Simulation summary

Q: What does r2SCAN+rVV10 give for CsHO (100) (Pnma) (film thickness 8.8 Å)?
A: The E_vac − E_VBM is 3.8 eV.

Task: estimate the DFT-PBEsol result for Mg2Cd2S3Se (010) (Cm) (film thickness 8.2 Å).
Answer: E_vac − E_VBM 6.2 eV

Task: estimate the HISS result for Ga2SiS (110) (I-42d) (film thickness 5.9 Å).
Answer: E_vac − E_VBM 5.6 eV

Task: estimate the SCAN+rVV10 result for a (010) thin film of CaPb2Te3 (t ≈ 10 Å, outermost Ca atoms replaced with Ba).
Answer: E_vac − E_VBM 4.2 eV

Q: What does DFT-r2SCAN give for BaZnCl4 (001) (Pbcn) (film thickness 3.4 Å)?
A: The E_vac − E_VBM is 7.6 eV.

Q: What does PBEsol+D3 give for a 2D form of CdClI (P2_1/m) (1 layer thick)?
A: The E_vac − E_VBM is 6.5 eV.

Q: What does DFT (LDA) give for the (101) surface of BaIn2Te4 (P4/nbm) (8.1 Å film)?
A: The E_vac − E_VBM is 5.3 eV.

Task: estimate the DFT-HSE06 result for KNaCdSnS4 (100) (I-4) (film thickness 13.9 Å).
Answer: E_vac − E_VBM 6.7 eV

Q: What does SCAN give for a 2D form of GaSBr (Pmn2_1) (2-layer)?
A: The E_vac − E_VBM is 6.9 eV.

Q: What does DFT-HSE06 give for Al2B2N3As (010) (Cm) (film thickness 4.0 Å) (remark: doubtful: a label or description may not fit the structure that was computed)?
A: The E_vac − E_VBM is 5.0 eV.

Q: What does DFT-r2SCAN give for NiGaF6 (10-10) (R-3) (film thickness 4.2 Å)?
A: The E_vac − E_VBM is 9.8 eV.

Q: What does rVV10 give for a 2D form of Mg2MnCl6 (C2/m) (2-layer)?
A: The E_vac − E_VBM is 6.5 eV.

Q: What does DFT-HSE06 give for the Sn_Ti^{0} defect in a sheet of SnTiO3 (supercell of 30 atoms)?
A: The E_vac − E_VBM is 6.1 eV.

Task: estimate the DFT-PBEsol result for a (110) thin film of SrSiAs2 (thickness t ≈ 10 Å (ordered-cell indices)).
Answer: E_vac − E_VBM 4.3 eV

Task: estimate the DFT-r2SCAN result for a (11-20) film of V3PO7 (about 8 Å thick (on the ordered crystal's own axes)).
Answer: E_vac − E_VBM 4.4 eV

Q: What does DFT-PBEsol give for scheelite strontium tungstate (101) (film thickness 9.8 Å)?
A: The E_vac − E_VBM is 5.8 eV.

Q: What does rev-vdW-DF2 give for Cs2RbGaF6 (110) (Fm-3m) (film thickness 12.9 Å)?
A: The E_vac − E_VBM is 6.9 eV.

Q: What does TM give for beta-sodium azide (11-20) (film thickness 10.9 Å)?
A: The E_vac − E_VBM is 5.3 eV.

Task: estimate the HISS result for a (100) thin film of Li5CuO4 (~10 Å thick, indexed on the ordered crystal's axes, outermost Li replaced by Na).
Answer: E_vac − E_VBM 3.3 eV

Task: estimate the HSE06+D3 result for a sheet of Sb4STe5 (Cm) (3 layers) (remark: doubtful).
Answer: E_vac − E_VBM 4.5 eV

Task: estimate the DFT-HSE06 result for the (001) surface of NiTi2O5 (Cmcm) (4.9 Å film).
Answer: E_vac − E_VBM 6.6 eV

Task: estimate the DFT-r2SCAN result for PbCd2STe2 (11-20) (P3m1) (film thickness 7.0 Å).
Answer: E_vac − E_VBM 5.3 eV

Q: What does DFT-r2SCAN give for NaSnF2Cl (010) (P2_1/m) (film thickness 9.9 Å)?
A: The E_vac − E_VBM is 5.9 eV.

Task: estimate the HSEsol+SOC result for AgBiOSe (101) (P4/nmm) (film thickness 7.3 Å).
Answer: E_vac − E_VBM 5.3 eV